Task: estimate the HSE06 (relaxed in HSE06) result for a single Cl-for-O substitution in a low-density model of amorphous InGaZnO4 at 5.24 g/cm³ (at an O site originally bonded to Ga at 1.82 Å, Ga at 1.89 Å, Zn at 2.03 Å) (remark: a learned potential made the glass; not checked against measurements; one site in one model).
Answer: Fermi level, counted upwards from the conduction band minimum, at which the ion takes two electrons and parts into a neutral O vacancy and a distant ion (charge +1) 0.59 eV

Q: What does r²SCAN give for a vanadium atom occupying a nickel lattice site in nickel disilicide (Fm-3m) (remark: not checked against measurements)?
A: The solution energy of V relative to bulk V and bulk Ni is 1.12 eV.

Task: estimate the PBEsol on HSE06 geometries result for the point defect Ni(Hf) in hafnon (hafnium(IV) silicate) (charge 0, spin 1, about C1 symmetry, nucleus: Ni with 6 O at 2.02 to 2.21 Å, part of the defect and with the most spin).
Answer: spin density integrated over the atom's Voronoi cell 1.625 electrons

Q: What does LDA on r2SCAN+rVV10 geometries give for a NiAl(001)/PbTiO3(001)/NiAl(001) capacitor (P4mm film, Ni-terminated electrodes) under short-circuit boundary conditions (16 cation planes thick, ending in TiO2 below and PbO above, CsCl-type NiAl strained to fit the film, abrupt single-domain model) (remark: not checked against measurements; a band edge may be pinned at the Fermi level; carriers spilled into the film in r2SCAN+rVV10, so barriers and fields reflect a pinned band edge, not the interface; such voltages were far off in lab checks, mostly with the wrong sign)?
A: The built-in potential at zero displacement field (top minus bottom electron barrier) is 0.46 V.

Q: What does r²SCAN give for an O atom (bonded to 1 In and 3 Zn; 3.44 Å from the defect) at interstitial H (charge -1; as a hydroxyl; nearest metals Zn at 2.3 Å, Zn at 2.4 Å, Zn at 2.5 Å, Zn at 2.5 Å and Zn at 2.5 Å) in amorphous In-Zn oxide (In:Zn = 1:3) (remark: not checked against measurements; a learned potential made the glass; it may ionize in a larger cell; metals trap two of the electrons, and in HSE06 such forms are almost never as stable as charge +1; without the cell's charged background, about 0.2 eV higher per unit of positive charge; with the core hole its sign may differ)?
A: The initial-state oxygen 1s core-electron binding energy minus its mean value in the film without defects is -0.53 eV and the initial-state O 1s core-level binding energy shift relative to the same atom in the defect-free structure is 0.06 eV.

Task: estimate the r²SCAN result for an O atom (bonded to 1 In and 2 Ga at 1.82 to 2.14 Å) in amorphous indium gallium oxide with an atomic In:Ga ratio of 2:1 (defect-free, quenched sample 5) (remark: such values missed their lab check; a learned potential made the glass; the sign means little, as η is near 1).
Answer: ¹⁷O NMR quadrupolar coupling parameter C_Q 4.21 MHz and quadrupole asymmetry parameter η 0.91

Q: What does HSE give for H interstitial close to the Ge(001)/SiO2 interface (2.4 Å into the amorphous SiO2 from interface 2, bonded to 1 O at charge +1, bonded to 1 H at charge -1) (remark: one site in one model; the defect moves or rebonds away from this site)?
A: The net spin moment of the cell at charge 0 is 1 μ_B, the d(H–H), shortest bond of the H atom, q = 0 is 0.746 Å, the partial charge of the hydrogen atom from intrinsic atomic orbitals, charge state 0 is 0.00 e and the Hirshfeld spin moment of the Ge atom carrying the most spin, charge state 0 is 0.50 μ_B.

Task: estimate the B2GP-PLYP-D3(BJ)//ωB97X-D3(BJ) result for the gas-phase ion-pair formation e⁻ + CrO2(OEt)2 → CrO2(OEt)⁻ + OEt⁺ (rearranged) + e⁻ (remark: not checked against measurements; the double hybrid and the other functionals disagree).
Answer: thermodynamic threshold energy at 0 K 8.52 eV

Q: What does optB88-vdW//rev-vdW-DF2 give for the CH2CHCH2 adlayer on the Al-terminated Ni2Al3(10-11) surface (1.21 nm² cell) (remark: not checked against measurements; a forced packing, past saturation)?
A: The mean reaction energy per adsorbate for forming the adlayer from CH4(g) and H2(g), at 8.3 nm⁻² is 3.19 eV.

Q: What does r²SCAN give for interstitial I in RuAl (Pm-3m) (most stable site, I takes a site of Al and pushes that atom out, I next to 8 Ru and 5 Al, host Al displaced off the lattice sites)?
A: The ħω_min of the three I normal modes (frozen host) is 21 meV, the intermediate ħω of the three localized I modes in a rigid host lattice is 24 meV and the highest vibrational mode energy ħω of I (host atoms fixed) is 27 meV.

Task: estimate the r²SCAN result for one impact of a neutral 50 eV Ne atom on p(2×2) asymmetric-dimer model of clean Si(100) (incident along the normal, aimed at a point 0.1 Å from the highest Si atom, on a line that passes 0.10 Å from Si at the top and 1.82 Å from Si 1.4 Å below the top, slab at 0 K) (remark: not checked against measurements; the pseudopotentials make the closest collision's repulsion too low; the slab is thin for this impact; not converged with the k-mesh; one trajectory, not a mean).
Answer: net impact-induced energy change after slab relaxation, counting departed species at rest and taking the unimpacted slab plus free projectile as zero 9.60 eV

Task: estimate the rev-vdW-DF2 result for an ordered monolayer of C6H6O (R-OH → RO* + ½ H2, R = phenyl) on bare Pt(111) substrate (4.28 molecules per nm², 2 per cell) (remark: this kind of calculation missed its lab check; such tilts were far too large).
Answer: average chain tilt angle with respect to the surface normal 48 deg

Task: estimate the harmonic transition-state theory on rev-vdW-DF2 result for the reaction Ru(cymene)(tmm)* → Ru(cyclo[C(C(CH3)2)CHCHC(CH3)CHCH])(tmm)* + H* on Ru(0001) precovered with 1.9 tmm per nm² (1.59 nm² cell, cymene: p-cymene, tmm: trimethylenemethane) (remark: this method missed its lab check on clean surfaces' barriers; the barrier may be too high, as the path starts above the reactants' lowest state; may be too fast, as any rise to the separated fragments isn't counted).
Answer: decadic logarithm of the forward rate coefficient in s⁻¹ at 200 °C 3.6, decadic logarithm of the forward rate coefficient in s⁻¹ at 300 °C 5.0 and decadic logarithm of the forward rate coefficient in s⁻¹ at 400 °C 6.1

Task: estimate the HISS result for As on Si's site next to Cl on C's site in 4H-SiC (P63mc) (on the hexagonal site of C and the hexagonal site of Si, net spin 0 μB at charge 0 and 1 μB at charge -1) (remark: depends on the cell's size; the carrier changes its orbital on the way; such barriers missed their lab check, and real ones can be far lower).
Answer: height of the crossing point above the initial-state minimum in the configuration coordinate diagram, electron capture at q = 0 0.09 eV and Marcus barrier for electron capture in charge state 0 0.08 eV

Q: What does DD-r2SCAN + one-dimensional multiphonon theory with HSE06 coupling give for the Si(Hf)-C(O) associate in monoclinic hafnium(IV) oxide (on the O site with 3 Hf neighbours at a mean 2.08 Å, net spin 1 μB at charge +3 and 0 μB at charge +2) (remark: it has rearranged away from the named sites; other routes probably dominate; such values missed their lab check badly, and real capture can be far faster)?
A: The direct multiphonon-emission cross section for conduction-band electron capture at 300 K, q = +3 is 6.6e-21 cm².

Q: What does HSE06 ΔSCF on r2SCAN geometries give for an O atom (neighbours Ga at 1.88 Å (which has 4 O), Ga at 1.91 Å (5 O), Ga at 2.07 Å (5 O)) in amorphous indium gallium oxide with an atomic In:Ga ratio of 1:5 (defect-free, quenched sample 3) (remark: not checked against measurements; a learned potential made the glass)?
A: The O 1s XPS binding energy shift vs. the mean over O atoms in the defect-free film is -0.10 eV.